{"formula": "Y4MgCu", "sg": "F-43m, no. 216", "xc": "r²SCAN", "mean atomic volume [Å^3/atom]": 27.7}
{"formula": "β-lithium stannate", "xc": "G0W0@r2SCAN, before the exciton", "theoretical QP gap E_g (G₀W₀, no e–h interaction) [eV]": 6.03}
{"formula": "double perovskite barium indium tantalate", "case": "(100) surface plane", "xc": "G0W0@r2SCAN, with the vacuum from r2SCAN", "remark": "from the mean of two faces 2.0 eV apart", "IP (G0W0) [eV]": 6.32, "G0W0 electron affinity [eV]": -0.06}
{"formula": "Li3Ti4O8", "sg": "R-3m, no. 166", "xc": "r²SCAN", "−Re(ε)/Im(ε) at a wavelength of 633 nm": 0.23, "reflectance at 633 nm [%]": 36, "⟨ε_2^inter⟩ (λ = 800–2500 nm)": 13.9, "volume-normalized absorption cross-section of a small spherical particle in water, averaged over λ = 700–1350 nm [μm² per μm³]": 14.77, "volume-normalized absorption cross-section of a small spherical particle in water, averaged over λ = 400–700 nm [μm² per μm³]": 10.8}